- Sr₂Ir₅Zn₁₂ [R-3m]: r²SCAN magnetization 0.026 T, spin polarization P at the Fermi energy -3 %
- K₃Sr₂WO₆ [P-1]: r2SCAN+U magnetization 0.060 T